DFT results

Q: What does r2SCAN+rVV10 give for a TiTc (100) [Pm-3m]/Nb (100) [Im-3m] stack?
A: The work of separation is 5.28 J/m², the shortest distance across is 2.31 Å and the contact potential is 0.56 eV.

Q: What does r2SCAN+rVV10 give for Im-3m Ta(100) on Fm-3m SrTe(100)?
A: The shortest distance across is 3.12 Å and the interface dipole is 1.38 eV.

Task: estimate the r2SCAN+rVV10 with HSE06 band edges result for a TmMg (100) [Pm-3m] contact on SrMg2As2 (0001) [P-3m1] (remark: this method failed a lab check: a barrier's change between two metals on one substrate; 4f levels left out).
Answer: electron barrier 0.34 eV and hole barrier 1.52 eV

Task: estimate the r²SCAN result for CdZnTe2 (001) with a C49-TiSi2 overlayer.
Answer: interface energy 0.77 J/m²

Task: estimate the r²SCAN result for ZnSe (001) with an Er overlayer.
Answer: interface energy -2.96 J/m²

Task: estimate the r2SCAN+rVV10 result for a NbN (10-10) [P-6m2]/Na3Sb (0001) [P63/mmc] stack.
Answer: shortest distance across 2.37 Å and interface dipole 2.54 eV

Task: estimate the r2SCAN+rVV10 result for a Rb2ZnCl4 (010) [Pnma]/RbYS2 (10-14) [R-3m] stack.
Answer: work of separation 0.33 J/m², shortest distance across 2.85 Å and interface dipole 0.19 eV

Q: What does r2SCAN with HSE06 band edges give for a largely disordered Ca3Y electrode on amorphous Al2O3, interfacial oxygen 4.5 nm⁻² (remark: a learned potential made the glass; doubtful)?
A: The hole barrier is 5.26 eV.

Task: estimate the HSE06 with r2SCAN's spin-orbit shift result for the W0.5Mo0.5Se2/MoS2 vdW heterojunction.
Answer: calculated lower sheet's gap 2.074 eV and calculated upper sheet's gap 1.759 eV

Q: What does r2SCAN+rVV10 give for a Ti3Al (0001) [P63/mmc]/BaMgF4 (010) [Cmc21] stack?
A: The shortest distance across is 2.07 Å and the interface dipole is 1.74 eV.

Task: estimate the r²SCAN result for substitutional Y on the Ti site at the C49-TiSi2(131)/Si(111) interface (1.3×10¹⁴ cm⁻²) (remark: an idealized interface; this method failed its lab check).
Answer: energy relative to the main interface site (as an interstitial, in the interior of Si) 4.41 eV, energy relative to the main interface site (in place of Ti, in the first atomic layer of C49-TiSi2) 0.00 eV and energy relative to the main interface site (in place of Ti, in the interior of C49-TiSi2) 1.64 eV

Q: What does HSE06 give for Pt_Co substitutional defect at the interface between CoSi2(110) and Si(110) (1.59×10¹⁴ cm⁻²) (remark: an idealized interface; the same calculation in r2SCAN failed its lab check)?
A: The shift of the electron barrier (doped less clean) is -0.01 eV.